Calculated properties

Compound & Space group & Method & Density [g/cm³] & Energy above competing phases [meV/atom] & Cohesive energy [eV/atom] \\
\hline
Ac3CBi & Pnma & r2SCAN meta-GGA & 9.24 & 114 & 4.58 \\